[mBJ] rhombohedral barium titanium oxide: electron band mass = 2.40 m0 [measured: BaTiO3 (P4mm): electron mass 6.5 m_e]
[PBEsol] γ-Sr2GeSe4: electron band mass = 0.41 m0
[r2SCAN+rVV10] ordered GaTe0.5Se0.5 in #12 (remark: doubtful): electron band mass = 0.30 m0
[PBEsol] NbTaSnO6 in #8: electron band mass = 0.97 m0
[HISS] YSI in #59 (remark: doubtful): electron band mass = 0.66 m0
[SG4] Bi2Sb4O8BrCl in #139: electron band mass = 0.27 m0
[r2SCAN] GaTl2LiF6 in #164: electron band mass = 0.56 m0
[SG4] TiZrThO6 in #8 (remark: doubtful): electron band mass = 3.30 m0
[r2SCAN+D3(BJ)] SbAsSSe2 in #8: electron band mass = 0.19 m0
[LAK] LiCaCoH6 in F-43m: electron band mass = 0.75 m0
[r2SCAN+D3(BJ)] VMg2Br6 in #12, ultrathin sheet, 1L nanosheet (remark: doubtful: differences from other cells or methods may come from unequal k-meshes, smearings or other settings): electron band mass = 1.84 m0
[HSEsol] CuScSrTe3 in #11: electron band mass = 0.45 m0